Mg2AsI (space group R3m) (+3% biaxial strain in the (0001) plane, other dimensions held) was studied in PET-OMAD-S (machine-learned potential), where its energy relative to the unstrained cell equals 13.76 meV/atom and its mean in-plane stress, positive in tension equals 2.219 GPa.